Within r²SCAN, HoTbRb2O4 (P2/m) is found to have an electron effective mass of 0.61 mₑ.
Within r2SCAN+rVV10, C18H15N3O (P21) is found to have an electron effective mass of 6.30 mₑ.